DFT results

| Crystal | Space group | System | Functional | Remark | Result |
|---|---|---|---|---|---|
| fergusonite YNbO4 | C2/c | niobium-site rhodium (Rh_Nb), on 1 of 4 sublattice sites | TASK | - | net magnetic moment of the simulation cell (spin only) 2 μ_B; maximum site-projected spin moment 1.083 μ_B |
| ordered In0.125Al0.875N | Pm | nitrogen-site carbon (C_N) (site 2 of 8), on 1 of 16 sublattice sites | LDA | doubtful | net magnetic moment of the simulation cell (spin only) 0.455 μ_B; maximum site-projected spin moment 0.278 μ_B |
| HfO2 | P42/nmc | Fe substituting for Hf, 25% Fe | Hartree-Fock | - | net magnetic moment of the simulation cell (spin only) 4 μ_B; maximum site-projected spin moment 4.233 μ_B |
| La3InO6 | Cmc21 | As substituting for O (site 4 of 4), 1 in 24 | PBEsol | - | net magnetic moment of the simulation cell (spin only) 1 μ_B; maximum site-projected spin moment 0.412 μ_B |
| SnGeSi10 | Pmm2 | P substituting for Si (site 8 of 10), 1 in 20 | LDA | doubtful | net magnetic moment of the simulation cell (spin only) 0.086 μ_B; maximum site-projected spin moment 0.025 μ_B |
| HfZrVS6 (hafnium zirconium vanadium sulfide) | R3 | neutral hafnium vacancy (Vac_Hf), 36-atom simulation cell | PBEsol | - | net magnetic moment of the simulation cell (spin only) 0.000 μ_B; maximum site-projected spin moment 0.000 μ_B |
| ZrI4 | C2/c | neutral I vacancy (site 3 of 4), 40-atom cell | r²SCAN+D3(BJ) | - | net magnetic moment of the simulation cell (spin only) 1 μ_B; maximum site-projected spin moment 0.340 μ_B |
| LiLa2FeO6 (lithium lanthanum iron oxide) | R-3 | neutral iron-on-lithium antisite (Fe_Li), 40-atom simulation cell | PBEsol | not the ground state | net magnetic moment of the simulation cell (spin only) 15 μ_B; maximum site-projected spin moment 3.300 μ_B |
| Cu3V2O8 (copper vanadium oxide) | P-1 | vanadium-site germanium (Ge_V), on 1 of 4 sublattice sites | HSE06 | doubtful: two programs disagree under PBEsol | net magnetic moment of the simulation cell (spin only) 5 μ_B |
| MgZn7O8 | I-42m | neutral Zn vacancy (site 2 of 3), 32-atom cell | PBEsol | doubtful: the moment doesn't fit the electron count, so bands are partly filled on this k-mesh | net magnetic moment of the simulation cell (spin only) 1.75 μ_B; maximum site-projected spin moment 0.295 μ_B |
| KNaPdS2 | Cmc21 | neutral Pd vacancy, 50-atom cell | r²SCAN+D3(BJ) | doubtful | net magnetic moment of the simulation cell (spin only) 1.999 μ_B |
| trirutile-type NiTa2O6 | - | nickel-site manganese (Mn_Ni), on 1 of 4 sublattice sites | LDA+U+SOC | - | net magnetic moment of the simulation cell (spin only) 10.98 μ_B; maximum site-projected spin moment 4.545 μ_B; magnitude of the largest atomic orbital magnetic moment 0.261 μ_B |
| SnGe2N4 | I-42d | tin-site bismuth (Bi_Sn), on 1 of 4 sublattice sites | r2SCAN | - | net magnetic moment of the simulation cell (spin only) 0.926 μ_B; maximum site-projected spin moment 0.157 μ_B |
| bromellite (BeO) | - | silver incorporated on the beryllium sublattice, 1 in 18 | TM | - | net magnetic moment of the simulation cell (spin only) 1 μ_B; maximum site-projected spin moment 0.350 μ_B |
| Ca2MnSbO6 | P21/m | manganese-site cadmium (Cd_Mn), on 1 of 4 sublattice sites | r2SCAN | not the ground state | net magnetic moment of the simulation cell (spin only) 11 μ_B; maximum site-projected spin moment 3.418 μ_B |
| Sc2InAl2N5 (scandium indium aluminum nitride) | Imm2 | neutral aluminum vacancy (V_Al) (site 2 of 2), 50-atom simulation cell | r2SCAN | doubtful: the moment doesn't fit the electron count, so bands are partly filled on this k-mesh | net magnetic moment of the simulation cell (spin only) 2.843 μ_B; maximum site-projected spin moment 0.510 μ_B |
| intermetallic TaRuFeAl | F-43m | neutral aluminum-on-iron antisite (Al_Fe), 32-atom simulation cell | TASK | doubtful | net magnetic moment of the simulation cell (spin only) 1.001 μ_B; maximum site-projected spin moment 0.985 μ_B |
| alpha-Mg3N2 | - | magnesium-site cobalt (Co_Mg), on 1 of 24 sublattice sites | PBEsol | - | net magnetic moment of the simulation cell (spin only) 3 μ_B; maximum site-projected spin moment 2.128 μ_B |
| Cd2Hg5Te7 (cadmium mercury telluride) | I-4m2 | neutral cadmium vacancy (V_Cd), 28-atom simulation cell | r²SCAN+D4 | doubtful | net magnetic moment of the simulation cell (spin only) 0.005 μ_B |
| Cs2TlCl5 (cesium thallium chloride) | I4mm | neutral cesium vacancy (V_Cs), 32-atom simulation cell | r²SCAN+rVV10 | - | net magnetic moment of the simulation cell (spin only) 1 μ_B; maximum site-projected spin moment 0.062 μ_B |
| BaCaCuBiO5 | P4mm | oxygen-site nitrogen (N_O) (4-fold site), on 1 of 20 sublattice sites | PBEsol | doubtful | net magnetic moment of the simulation cell (spin only) 0.001 μ_B; maximum site-projected spin moment 0.000 μ_B |
| Mg2Zn5O7 (magnesium zinc oxide) | Imm2 | neutral zinc vacancy (V_Zn) (site 3 of 3), 28-atom simulation cell | optB88-vdW+U | - | net magnetic moment of the simulation cell (spin only) 2 μ_B; maximum site-projected spin moment 0.334 μ_B |
| TlFeF6 (thallium iron fluoride) | R-3 | neutral lithium interstitial (Li_i), 32-atom simulation cell | vdW-DF-cx | - | net magnetic moment of the simulation cell (spin only) 19 μ_B; maximum site-projected spin moment 4.051 μ_B |
| Ta2W2Se7Te | Pm | tantalum-site iron (Fe_Ta) (next to 5 Se and 1 Te), on 1 of 4 sublattice sites | LDA | doubtful | net magnetic moment of the simulation cell (spin only) 0.654 μ_B |
| bixbyite La2O3 | - | lanthanum-site tantalum (Ta_La) (site 1 of 2), on 1 of 16 sublattice sites | PBEsol | - | net magnetic moment of the simulation cell (spin only) 1.926 μ_B; maximum site-projected spin moment 0.035 μ_B |
| LiBa2ReN4 (lithium barium rhenium nitride) | P21/m | rhenium-site tungsten (W_Re), on 1 of 4 sublattice sites | PBEsol | - | net magnetic moment of the simulation cell (spin only) 1 μ_B; maximum site-projected spin moment 0.317 μ_B |
| AlNbO4 | P2 | P substituting for O (site 4 of 6), 1 in 24 | r²SCAN+D3(BJ)-ATM | - | net magnetic moment of the simulation cell (spin only) 1 μ_B |
| CaGeO3 wollastonite | P-1 | Ag substituting for Ca (site 3 of 3), 1 in 6 | PBEsol | - | net magnetic moment of the simulation cell (spin only) 1 μ_B; maximum site-projected spin moment 0.439 μ_B |
| gamma-InSe | - | indium-site platinum (Pt_In) (site 2 of 2), on 1 of 14 sublattice sites | LDA | - | net magnetic moment of the simulation cell (spin only) 0.903 μ_B; maximum site-projected spin moment 0.370 μ_B |
| Pd3In | Pm-3m | Cr substituting for In, 1 in 8 | PBEsol | doubtful | net magnetic moment of the simulation cell (spin only) 1.72 μ_B |
| Mg3CdZn4S8 (magnesium cadmium zinc sulfide) | P3m1 | magnesium-site silver (Ag_Mg) (site 1 of 3), on 1 of 9 sublattice sites | r²SCAN+D4 | doubtful: the moment doesn't fit the electron count, so bands are partly filled on this k-mesh | net magnetic moment of the simulation cell (spin only) 0.624 μ_B; maximum site-projected spin moment 0.136 μ_B |
| monoclinic Ga2S3 | Cc | sulfur-site arsenic (As_S) (site 1 of 3), on 1 of 24 sublattice sites | mTASK | - | net magnetic moment of the simulation cell (spin only) 1 μ_B; maximum site-projected spin moment 0.437 μ_B |